Computed values

| crystal | symmetry | system | method | remark | strain normal to the (110) plane [%] |
|---|---|---|---|---|---|
| CePd2Ga2 | P4/nmm | (110) in-plane biaxial strain of -0.75% | GGA-PBEsol | - | 1.345 |
| Ni2CuZn3 | P4/mmm | (110) in-plane biaxial strain of +2% | GGA-PBEsol | - | -2.249 |
| Sr2NbTiO6 | P4/mmm | (110) in-plane biaxial strain of +3% | GGA-PBEsol | - | -2.175 |
| Co3Ni2Si10 | I4/mmm | (110) in-plane biaxial strain of -2.4% | GGA-PBE | - | 3.061 |
| NaAuF4 | I4/mcm | (110) in-plane biaxial strain of +2% | GGA-PBE | - | -1.014 |
| Pb2TiSnO6 | P4mm | (110) in-plane biaxial strain of +2.4% | GGA-PBEsol | - | -1.651 |
| HfZr2Ti2N5 | I4/mmm | -2.4% biaxial strain in the (110) plane | GGA-PBE | - | 1.143 |
| Mg2PdAg | P4/mmm | (110) in-plane biaxial strain of +3.6% | GGA-PBE | - | -2.930 |
| MoGeSi | I4mm | (110) in-plane biaxial strain of -1.2% | GGA-PBEsol | - | 0.427 |
| ordered PbZr0.5Ti0.5O3 | P4mm | (110) in-plane biaxial strain of -3.6% | GGA-PBEsol | - | 2.712 |
| In2SbBi | P4mm | (110) in-plane biaxial strain of +1.2% | PBE+D3(BJ) | - | -0.896 |
| Rb2CaH4 | I4/mmm | (110) in-plane biaxial strain of -3% | r2SCAN meta-GGA | - | 1.528 |
| HfSnSi2O8 | I-4m2 | +2% biaxial strain in the (110) plane | GGA-PBE | - | -2.317 |
| Cs2NaAuCl6 | I4/mmm | (110) in-plane biaxial strain of -1.2% | GGA-PBE | - | 0.439 |
| ordered W0.75Mo0.25Ge0.25Si1.75 | I4mm | (110) in-plane biaxial strain of +1.5% | GGA-PBE | - | -0.744 |
| Ba2FeNbO6 | P4/mmm | (110) in-plane biaxial strain of -1% | GGA-PBEsol | not the ground state | 0.611 |
| tetragonal SrRuO3 | I4/mcm | (110) in-plane biaxial strain of +1% | r2SCAN meta-GGA | - | -0.601 |
| KMgP | P4/nmm | (110) in-plane biaxial strain of -1.5% | GGA-PBEsol | - | 0.652 |
| ordered Hf0.5Zr0.5SiO4 | I-4m2 | (110) in-plane biaxial strain of +1% | GGA-PBE | - | -1.160 |
| Cd2STe | P-4m2 | +0.5% biaxial strain in the (110) plane | GGA-PBE | - | -0.666 |
| ordered CdS0.5Se0.5 | P-4m2 | (110) in-plane biaxial strain of -1.5% | GGA-PBE | - | 2.073 |
| CoAuCuIn | F-43m | (110) in-plane biaxial strain of -2.4% | DFT-LDA | doubtful | 2.213 |
| ordered W0.75Mo0.25O3 | P4/mmm | (110) in-plane biaxial strain of +2% | DFT-LDA | - | -1.567 |
| LaRu2Ge2 | I4/mmm | (110) in-plane biaxial strain of +1% | GGA-PBEsol | - | -0.598 |
| K2AgF4 | I4/mmm | (110) in-plane biaxial strain of -0.75% | r2SCAN meta-GGA | - | 1.059 |
| chalcopyrite AgInS2 | I-42d | (110) in-plane biaxial strain of +3% | GGA-PBEsol | - | -3.146 |
| ordered PbS0.6Te0.4 | I4/mmm | (110) in-plane biaxial strain of +0.75% | DFT-LDA | - | -0.119 |
| Ti4Co5Ni | P4/mmm | (110) in-plane biaxial strain of +1% | GGA-PBEsol | - | -0.810 |
| ordered Hf0.25Ti0.25Zr0.5O2 | I-42m | (110) in-plane biaxial strain of +1.5% | GGA-PBE | - | -1.911 |
| La3FeAl2O9 | P4/mmm | (110) in-plane biaxial strain of -2% | GGA-PBEsol | - | 1.310 |
| Sr2RuO2S2 | I4/mmm | -1.5% biaxial strain in the (110) plane | GGA-PBEsol | - | 0.561 |